DFT results

- amorphous HfO2 with 6.7 OH per nm², C atom (bonded to 3 H and C; one of 4 alike) of intact adsorbed Si(OEt)4, coverage 0.84 per nm²: r2SCAN+rVV10 (remark: one small patch, and a learned potential made the glass; a bond of the surface opens) internuclear distance of the carbon-hydrogen bond 1.09 Å, internuclear distance of the carbon-carbon bond 1.51 Å, vertical position with respect to the top non-H surface atom prior to adsorption 1.2 Å
- amorphous SiO2 with 4.1 OH per nm², C atom (in C7H11HfN; bonded to H, 2 C and Hf; one of 5 alike) of the adsorbed product of the step O-H* + O-Hf(C5H5)(NMe2)2* → (O)2Hf(C5H5)(NMe2)* + HNMe2 (earlier: HfCp(NMe2)3 binds at O-H and loses NMe2 as HNMe2), coverage 0.69 per nm²: r2SCAN+rVV10 (remark: one small patch, and a learned potential made the glass; the surface is metastable, as it has a lower form; the product may have lower forms) internuclear distance of the carbon-hydrogen bond 1.08 Å, internuclear distance of the carbon-carbon bond 1.42 Å, internuclear distance of the carbon-hafnium bond 2.51 Å, vertical position with respect to the top non-H surface atom prior to adsorption 2.9 Å
- pristine Ru(0001), C atom (in C2H6Al; bonded to 3 H and Al) of the adsorbed product of the step AlMe3 → AlMe2* + Me*, adsorbate coverage of 0.99 per nm²: r2SCAN+rVV10 (remark: the product may have lower forms) internuclear distance of the carbon-hydrogen bond 1.09 Å, internuclear distance of the carbon-aluminum bond 1.95 Å, vertical position with respect to the top non-H surface atom prior to adsorption 3.8 Å
- bare Si(100), with buckled dimers (p(2×2)), C atom (bonded to 3 H and Si; one of 2 alike) of intact adsorbed SiMe2Cl2, coverage 0.85 per nm²: r2SCAN+rVV10 (remark: at best metastable, as a reacted form is lower) internuclear distance of the carbon-hydrogen bond 1.09 Å, internuclear distance of the carbon-silicon bond 1.84 Å, vertical position with respect to the top non-H surface atom prior to adsorption 3.3 Å
- hydroxylated α-Al2O3(0001) surface with 15.3 bridging OH groups per nm², C atom (in C10H14IrO4; bonded to H and 2 C; C-C 1.39 to 1.42 Å) of the adsorbed product of the step O-H* + Ir(acac)3 → O-Ir(acac)2* + Hacac, adsorbate coverage of 0.73 per nm²: r2SCAN+rVV10 (remark: the product may have lower forms) internuclear distance of the carbon-hydrogen bond 1.08 Å, vertical position with respect to the top non-H surface atom prior to adsorption 3.7 Å
- p(2×1)-O/Mo(110) (0.5 ML, threefold hollow), C atom (in C4H10Al; bonded to 2 H, C and Al; one of 2 alike) of reacted AlEt3 (split into C4H10Al (on O) and C2H5 (on Mo)), adsorbate coverage of 0.89 per nm²: r2SCAN+rVV10 (remark: other products may be lower) internuclear distance of the carbon-hydrogen bond 1.10 Å, internuclear distance of the carbon-carbon bond 1.54 Å, internuclear distance of the carbon-aluminum bond 1.97 Å, vertical position with respect to the top non-H surface atom prior to adsorption 2.2 Å